Simulation summary

Within transition-state theory on HSE06-D3(BJ)//r2SCAN+rVV10, the etch step CF3I(g) → CF3 (on 1 O and 1 Ti) + I (on 1 Ti) (CF3I breaking its C-I bond) on bare rutile TiO2(110) (1.15 nm² cell) (remark: not checked against measurements; sensitive to the slab's thickness) is found to have a log10 of the rate of crossing the barrier in s⁻¹ (from the gas at 1 Torr, per free site, 250 °C) of -13.3, a log10 of the rate of crossing the barrier in s⁻¹ (from the gas at 1 Torr, per free site, 600 °C) of -7.2, a log10 of the rate constant of crossing the barrier in s⁻¹ (from the adsorbed state, 25 °C) of -24.7, a log10 of the rate constant of crossing the barrier in s⁻¹ (from the adsorbed state, 250 °C) of -8.7 and a log10 of the rate constant of crossing the barrier in s⁻¹ (from the adsorbed state, 600 °C) of -0.1. Within r²SCAN, H at an interstitial site in amorphous In-Ga-Zn oxide (In:Ga:Zn = 1:4:1 at. ratio) (q = -1, H–Ga = 1.58 and 2.12 Å, nearest O at 2.67 Å from H) (remark: a learned potential made the glass; this method's wavenumbers just missed their lab check) is found to have a highest harmonic wavenumber of H of 1838 cm-1 and a Bader charge of H of -0.43 e. Within ωB97M-V/SMD//B3LYP-D4, the aqueous cleavage of the Si-C bond of Si(OH)2F-CH2SiH3 (a cluster model of SiC or SiCO) by HF2⁻ (3 further explicit waters, etchant at 1 mol/L, an alternative to the lowest path found, associative path) (remark: this method missed its lab check) is found to have a Gibbs energy barrier at 25 °C (largest rise from the reactants or any minimum reached first) of 139.1 kJ/mol. Within r²SCAN, an O atom (bonded to 3 In and 1 Zn; 2.93 Å from the defect) at an O vacancy holding one H (charge +1; as H on metal; the missing O was bonded to 2 In and 1 Zn; nearest metals In at 2.0 Å, Zn at 2.1 Å, In at 2.2 Å, In at 3.1 Å and Zn at 3.7 Å) in amorphous ternary oxide containing indium and zinc in a mole ratio of 1 to 1 (remark: such values missed their lab check; a learned potential made the glass) is found to have a quadrupole coupling C_Q of ¹⁷O of 1.60 MHz and a field-gradient asymmetry η of 0.63. Within LDA on r2SCAN geometries, 1/3[-12-10](10-10) slip in BeO in P63mc (slip between atomic layers 1.51 Å apart, 3% compression along the plane normal, energies as enthalpies at fixed normal stress) (remark: not checked against measurements) is found to have a unstable stacking fault energy (also relaxed sideways) of 3076 mJ/m². The reaction SiH3Me → SiH2Me* + H* (SiH3Me = methylsilane) on buckled-dimer p(2×2) phase of the clean Si0.5Ge0.5 (100) face (A = 1.22 nm², P = 10 Pa) was studied in transition-state theory on HSE06-D3(BJ)//r2SCAN+rVV10 (remark: r2SCAN+rVV10 missed its lab check on sticking probabilities; a lower path may exist; one random arrangement of the alloy; the product can fall back, so it assumes a further step that takes 1 s), where its log10 of the net rate per site in s⁻¹, ignoring competing reactions (150 °C) equals 3.7, its log10 of the net rate per site in s⁻¹, ignoring competing reactions (250 °C) equals 3.3, its log10 of the net rate per site in s⁻¹, ignoring competing reactions (350 °C) equals 3.0 and its log10 of the net rate per site in s⁻¹, ignoring competing reactions (450 °C) equals 2.2. In experiments on Cu (fcc, Fm-3m), the work function is 4.65 eV (polycrystal, photoelectric). Within LDA on rescaled PBEsol geometries, the (335) facet of Cu in Fm-3m (unreconstructed (111) vicinal) (remark: not checked against measurements) is found to have a work function of 4.96 eV. An ordered monolayer of the amine C10H6F17N (R-NH2 → RNH2*, R = 1H,1H,2H,2H-perfluorodecyl) on (110) face of bare tungsten (molecular coverage 2.36 nm⁻², 1 per periodic cell) was studied in BEEF-vdW on rev-vdW-DF2 geometries (remark: this kind of calculation missed its lab check; such changes were mostly too negative), where its change in work function on coating equals -1.24 eV. An In atom (neighbours O at 2.13, 2.13, 2.22 and 2.28 Å; H at 1.77 Å; nearest metal Zn at 3.19 Å; 1.77 Å from the defect) at an O vacancy holding one H (charge -1; as H on metal; the missing O was bonded to 1 In, 1 Ga and 2 Zn; nearest metals Ga at 1.7 Å, Zn at 1.9 Å, In at 2.4 Å, Zn at 2.5 Å and Ga at 3.5 Å) in melt-quenched amorphous InGaZnO4 (quench rate 3 K/ps) was studied in r²SCAN (remark: such values missed their lab check, which had only other elements; a learned potential made the glass; it may ionize in a larger cell; metals trap two of the electrons, and in HSE06 such forms are almost never as stable as charge +1), where its quadrupole coupling C_Q of ¹¹⁵In equals 313 MHz and its field-gradient asymmetry η equals 0.22. Within r2SCAN+rVV10, the etch step (*O)Si(OH)3 + H2O(g) → *OH + Si(OH)4(g) (H2O breaking the last Si-O back bond; once the site has reacted with 2 H2O) on OH-terminated amorphous SiO2 (4.1 OH nm⁻²) (Si site with initial Si-O bond lengths of 1.61, 1.61, 1.63 and 1.65 Å, cleavage of the 1.63 Å bond, 1.45 nm² surface cell) (remark: not checked against measurements; one patch of a glass that a learned potential made; one site of one small amorphous model; the surface is metastable, as it has a lower form) is found to have an adsorption energy before reaction (negative if bound) of -0.71 eV, a reaction energy (from the separated reactants to the separated products) of 0.91 eV, a reaction energy (from the separated reactants to the separated products, at the best site found) of 0.68 eV and a reaction energy (from the separated reactants to the adsorbed products, before desorption) of -0.51 eV. Within PBEsol on rescaled r2SCAN geometries, an interstitial nitrogen atom in RhSi in Pnma (NH3 and H2 partial pressures of 1 bar each, compound formation neglected) (remark: not checked against measurements) is found to have a log10 of the solubility in N atoms per host atom (100 °C) of -38.2, a log10 of the solubility in N atoms per host atom (400 °C) of -20.8 and a log10 of the solubility in N atoms per host atom (800 °C) of -12.6. Within rev-vdW-DF2, the reaction Mo(C6H6)2* → Mo(C6H6)* + C6H6* on Mo(110) (remark: this method missed its lab check; the path may rise further; only an estimate, as no saddle converged) is found to have an activation barrier from the adsorbed reactant of 0.06 eV and an energy of the transition state relative to the gas-phase reactant of -1.97 eV. Si-terminated PtSi(011) with adsorbed cyclo[C(CH3)(SiI3)CHCHCHCH] (axes b < a < c) was studied in RPBE//rev-vdW-DF2 (remark: the same calculation in rev-vdW-DF2 missed its lab check), where its adsorption energy (negative if bound) equals -0.36 eV and its formation energy (against CH4(g), SiH4(g), HI(g) and H2(g)) equals 5.37 eV. Within B2GP-PLYP-D3(BJ)//ωB97X-D3(BJ), the gas-phase dissociative ionization e⁻ + ZrCl4(OMe2) → ZrCl3(OMe2) + Cl⁺ + 2 e⁻ (remark: not checked against measurements) is found to have a thermochemical threshold energy at 0 K of 17.67 eV. The (102) facet of Rh2Si in Pnma (outer planes as cut: Rh/Rh/Si/Si at depths of 0.0/0.5/0.7/0.9 Å, axes: 5.5 × 3.9 × 7.4 Å) was studied in RPBE//rev-vdW-DF2 (remark: not checked against measurements), where its work function equals 4.58 eV. Within harmonic transition-state theory on rev-vdW-DF2, splitting of AlH(CH2CHCH2)* into AlH* + CH2CHCH2* on the mixed aluminum/cobalt-terminated CoAl(110) surface (remark: this method missed its lab check on barriers; the barrier may be too low, as DFT didn't follow the whole path) is found to have a log10 of the forward rate constant in s⁻¹ (200 °C) of 3.5, a log10 of the forward rate constant in s⁻¹ (300 °C) of 5.3, a log10 of the forward rate constant in s⁻¹ (400 °C) of 6.6 and a log10 of the backward rate constant in s⁻¹ (300 °C, per site at unit coverages) of 3.9. The reaction SiMe3(NMe2) → SiMe3* + NMe2* (dissociative adsorption) on clean (110) surface of InP (surface supercell of 1.47 nm²) was studied in rev-vdW-DF2//r2SCAN+rVV10 (remark: not checked against measurements), where its adsorption energy before reaction (negative if bound) equals -0.97 eV and its reaction energy (from the separated reactants to the product) equals -0.41 eV. Within r2SCAN on r2SCAN+rVV10 geometries, a surface O atom (bonded to H and 2 La, and to Mo of the adsorbate; donating an H bond to O; 0.3 Å below the adsorbate-free surface's top heavy atom) beside the adsorbed product of the step O-H* + MoO2Cl2 → O-MoO2Cl* + HCl on hydroxylated (0001) surface of hexagonal La2O3 with 10.0 OH groups per nm² (at a coverage of 0.83/nm²) (remark: one of several forms of this termination; the surface is metastable, as it has a lower form; the product may have lower forms) is found to have a Bader charge of O (ground state) of -1.34 e. gaseous Al(tBu) (name: (tert-butyl)aluminium) was studied in r2SCAN-D4//ωB97X-D3(BJ), where its adiabatic ionization energy equals 6.78 eV. Within r2SCAN-D4//ωB97X-D3(BJ), the gas-phase dissociative ionization e⁻ + GaEt2Cl → GaEtCl + C2H5⁺ + 2 e⁻ (remark: not checked against measurements) is found to have a thermochemical threshold energy at 0 K of 10.95 eV. Within HSE06 on r2SCAN geometries, an In atom (bonded to 5 O at 2.05 to 2.30 Å) in amorphous 4:1:1 indium-gallium-zinc oxide (quenched sample no. 4, free of defects) (remark: such values missed their lab check, which had only other elements; a learned potential made the glass; the sign means little, as η is near 1) is found to have a quadrupole coupling C_Q of ¹¹⁵In of 289 MHz. Within transition-state theory on optB88-vdW//r2SCAN+rVV10, the reaction N-H* + Ta(NtBu)(NMe2)3 → N-Ta(NtBu)(NMe2)2* + HNMe2 (Ta(NtBu)(NMe2)3 = (tert-butylimido)tris(dimethylamido)tantalum) on NH2/NH-terminated amorphous Si3N4 (4.3 NH2/nm², 4.3 NH/nm²) (A = 1.16 nm², P = 10 Pa) (remark: r2SCAN+rVV10 missed its lab check on sticking probabilities; crowded by its periodic images; its edge-sharing tetrahedra may be unusually reactive; one patch of a glass that a learned potential made; the slab has a lower form) is found to have a Arrhenius activation energy of the reaction from the adsorbed state (250 °C) of 0.47 eV, a log10 of the rate constant of the reaction from the adsorbed state in s⁻¹ (250 °C) of 6.6, a log10 of the reverse rate constant in s⁻¹ (250 °C) of 6.6 and a log10 of the reaction probability per collision (250 °C) of -0.8. Within LC-ωPBE-D3(BJ)/SMD//B3LYP-D4 with no outer waters and a literature proton hydration energy, the aqueous equilibrium [Pt(OH)6]²⁻ + Cl⁻ + H⁺ ⇌ [PtCl(OH)5]²⁻ + H2O (remark: not checked against measurements, and ωB97M-V/SMD's mean absolute error on binding constants is 8.1 log units) is found to have a log10 of the equilibrium constant at 25 °C of 17.2. Within r2SCAN+rVV10, an Hf(0001) substrate with a pseudomorphic Re coating (3 atomic layers) (remark: the slab's magnetism may be an artefact) is found to have a work function of 4.77 eV, a shortest distance from the first layer to substrate Hf of 2.79 Å, a magnitude of the top layer's Hirshfeld spin moment per atom of 0.00 μB and a top layer's d-band centre relative to the Fermi level of -0.94 eV. HfCl4 adsorbate on the clean (111) surface of gold (coverage 0.86 × 10¹⁴ cm⁻², molecular state) was studied in r2SCAN+rVV10 (remark: this method missed its lab check; the real surface's reconstruction is left out), where its adsorption energy (negative if bound) equals -0.73 eV. A lanthanum-on-silicon antisite in LaSi2 in I41/amd was studied in PBEsol + dilute-defect thermodynamics with r2SCAN vibrations (remark: not checked against measurements), where its log10 of the equilibrium concentration per lattice site at 400 °C (stoichiometric crystal) equals -39.5, its log10 of the equilibrium concentration per lattice site at 400 °C (0.2 at.% excess La) equals -23.9 and its log10 of the equilibrium concentration per lattice site at 400 °C (0.2 at.% excess Si) equals -44.9. One bromine atom captured by a single vacancy in Ir in Fm-3m (vacancy creation plus Br insertion from a Br2 gas reservoir, Br–Ir coordination number 12) was studied in RPBE on rescaled r2SCAN geometries (remark: not checked against measurements), where its solution energy (without zero-point energy) equals 4.77 eV and its solution energy (with zero-point energy from r2SCAN) equals 4.78 eV. The reaction Si-C + NH3 → Si-NH2 + H-C of one molecule with one Si-C bond in amorphous silicon oxycarbide with 9% C and no H (modelled as Si42C10O64) (at one 2.05 Å bond picked for a low transition state, with the attacked Si bonded to 2 O and 2 C, and the leaving C to 4 Si at angles of 100°, 101° and 113° to the bond) was studied in PBE0-D3(BJ) on r2SCAN+rVV10 geometries (remark: the same calculation in r2SCAN+rVV10 missed its lab check on reaction energies; the glass is a bond-switching model), where its reaction energy (from the free gas and the empty glass, negative if favourable) equals -0.42 eV. Within optB88-vdW//rev-vdW-DF2, Al(CH3CH(CH2)CH3)2Cl* → Al(CH3CH(CH2)CH3)Cl* + CH3CH(CH2)CH3* on the Al/Ir-terminated IrAl(110) surface (remark: this method puts whole depositions too far uphill; an adsorbate has partly split) is found to have a reaction energy (each species adsorbed separately) of -0.30 eV. Within RPBE//rev-vdW-DF2, the reaction RhCp(CO)2* + H* → Rh(CO)2* + CpH* on Rh(111) (remark: the path may rise further; only an estimate, as no saddle converged) is found to have an activation barrier from the separately adsorbed reactants of 0.69 eV. Within TASK on r2SCAN geometries, Y-doped InGaZnO4 (R3m, 25% of Zn sites substituted, 3.1×10²¹ cm⁻³) (crystalline, separate Ga and Zn layers, periodic dopants (q = 0), undoped r2SCAN cell, w/o SOC) (remark: not checked against measurements; the valence band edge is ill-defined) is found to have a shift on doping of the lowest level into which the valence band edge splits of -0.996 eV, a spectral weight of the lowest level into which the valence band edge splits of 21 %, a shift on doping of the second-lowest level into which the valence band edge splits of -0.540 eV and a spectral weight of the second-lowest level into which the valence band edge splits of 50 %. wurtzite AlN with Be on 12.5% of the cation sites and compensating vacancies on 4.17% of the N sites (stress-free, one quasi-random Al42Be6N46 cell) was studied in HSE06, where its static permittivity perpendicular to c (at fixed strain) equals 7.63 and its static permittivity along c (at fixed strain) equals 9.19.